According to LAK, Cl5 Nb1 Rb2 Se1 (I4mm, No. 107) has an E_onset (α = 10 μm⁻¹) of 2.611 eV, a power reflection coefficient at 589 nm of 14.84 %, a 589 nm refractive index of 2.253, a 589 nm extinction coefficient of 0.003, a 193 nm refractive index of 1.832 and a 193 nm extinction coefficient of 0.550.
According to ωB97X, OsO4 (C2/c) (at 1.5 GPa) has an E_onset (α = 10 μm⁻¹) of 9.583 eV, a power reflection coefficient at 589 nm of 8.571 %, a 589 nm refractive index of 1.828, a 589 nm extinction coefficient of 0.000, a 193 nm refractive index of 2.021 and a 193 nm extinction coefficient of 0.000.
According to PBEsol, rhombohedral Ba2BiSbO6 (biaxially strained by -1% in the (0001) plane) has an E_onset (α = 10 μm⁻¹) of 2.767 eV, a power reflection coefficient at 589 nm of 19.84 %, a 589 nm refractive index of 2.607, a 589 nm extinction coefficient of 0.000, a 193 nm refractive index of 2.280 and a 193 nm extinction coefficient of 1.120.
According to HSE06+D3, PoBiBr (P3m1) (+3% uniaxial strain along [11-20], other dimensions held) has an E_onset (α = 10 μm⁻¹) of 2.172 eV, a power reflection coefficient at 589 nm of 35.29 %, a 589 nm refractive index of 3.880, a 589 nm extinction coefficient of 0.413, a 193 nm refractive index of 0.618 and a 193 nm extinction coefficient of 1.591.